## CuGaO₂ (copper(I) gallium oxide) [P4mm]
PBE+D3(BJ) results
D(E) averaged from about 0.2 eV below to about 0.2 eV above EF: 0.353 states/eV per atom
⟨vF⟩: 5.218 10⁵ m/s
elastic stiffness coefficient c11: 102.8 GPa
elastic stiffness coefficient c12: 121.4 GPa
elastic stiffness coefficient c13: 1.54 GPa
elastic stiffness coefficient c33: 45.36 GPa

## ZrSn₂S₆ [C2/m], -1.5% biaxial strain parallel to (001)
HSE06@PBE results
calculated smallest direct gap: 2.229 eV

## ordered Hf₀.₅Zr₀.₅N [P4/nmm]
MACE-MPA-0 (machine-learned potential) results
GH: 127.5 GPa
Young's modulus E in the Hill approximation: 329.4 GPa
elastic stiffness coefficient c11: 426.9 GPa
elastic stiffness coefficient c12: 215.9 GPa
elastic stiffness coefficient c13: 149.0 GPa
elastic stiffness coefficient c33: 492.1 GPa

## ordered Cd₀.₅Hg₀.₅Se [P3m1], uniaxially strained by -2.4% along [11̄00]
GGA-PBE results
volume per atom: 30.1 Å³/atom